First-principles data

r2SCAN+rVV10 on rev-vdW-DF2 geometries run on (111) face of bare aluminum, ordered monolayer of the thiol C18H38S (R-SH → RS* + ½ H2, R = octadecyl), 4.15 molecules/nm², 2 per cell (remark: not checked against measurements) finished: work function of the unfunctionalized surface = 4.15 eV